Calculated properties

Task: estimate the r²SCAN result for a (110)-oriented Fe8Co surface (space group I4/mmm) (11.9 Å film).
Answer: density of states within about 0.2 eV of the Fermi energy 0.757 states/eV per atom, near-EF spin polarization -66.68 % and largest atomic spin magnetic moment 3.007 μ_B

Q: What does HSE give for a (0001)-oriented MnPt3 surface (space group P63/mmc) (6.8 Å film)?
A: The density of states within about 0.2 eV of the Fermi energy is 0.366 states/eV per atom, the near-EF spin polarization is 9.77 % and the largest atomic spin magnetic moment is 4.459 μ_B.

Task: estimate the GGA-PBEsol result for a (010)-oriented Ag2SbF8 surface (space group C2/m) (7.7 Å film).
Answer: density of states within about 0.2 eV of the Fermi energy 0.346 states/eV per atom

Q: What does HISS give for the (110) surface of CaZnIn4 (space group Cmcm) (13.0 Å film) (remark: doubtful)?
A: The density of states within about 0.2 eV of the Fermi energy is 0.313 states/eV per atom.

Q: What does GGA-PBEsol give for LaAu3Ge (space group Cm)?
A: The density of states within about 0.2 eV of the Fermi energy is 0.436 states/eV per atom.

Task: estimate the BEEF-vdW result for a (10-10) surface slab of VNi3 (about 8 Å thick, with Co for the outermost Ni) (remark: doubtful).
Answer: density of states within about 0.2 eV of the Fermi energy 0.891 states/eV per atom, near-EF spin polarization -31.09 % and largest atomic spin magnetic moment 1.416 μ_B

Q: What does DFT-LDA give for a (0001) surface slab of Ag3Ga2 (about 11 Å thick, with Sn for the outermost Ga) (remark: doubtful: the cells may differ in a second way, such as a distortion that only some of them made, so their differences needn't come from the stated change)?
A: The density of states within about 0.2 eV of the Fermi energy is 0.360 states/eV per atom.

Q: What does vdW-DF-cx give for a sheet of TiTe2 (space group P63mc) (3 layers)?
A: The density of states within about 0.2 eV of the Fermi energy is 0.497 states/eV per atom.

Q: What does GGA-PBEsol give for IrAg2CuAl4 (space group P3m1)?
A: The density of states within about 0.2 eV of the Fermi energy is 0.234 states/eV per atom, the arithmetic mean of the Voigt and Reuss shear moduli is 40.39 GPa, the isotropic Young's modulus in the Voigt–Reuss–Hill (VRH) scheme is 110.0 GPa, the elastic stiffness c11 is 203.8 GPa, the elastic stiffness c12 is 113.2 GPa and the elastic stiffness c13 is 90.40 GPa.

Task: estimate the GGA-PBEsol result for a (101)-oriented V5MnFe4 surface (space group P4/mmm) (11.1 Å film).
Answer: density of states within about 0.2 eV of the Fermi energy 1.179 states/eV per atom and near-EF spin polarization 36.85 %

Task: estimate the BEEF-vdW result for the (0001) surface of Ir2CoAl4 (space group R-3m) (13.3 Å film).
Answer: density of states within about 0.2 eV of the Fermi energy 0.537 states/eV per atom

Task: estimate the optB86b-vdW result for the (101) surface of La2Cu2Ga (space group P4/mbm) (7.0 Å film).
Answer: density of states within about 0.2 eV of the Fermi energy 0.827 states/eV per atom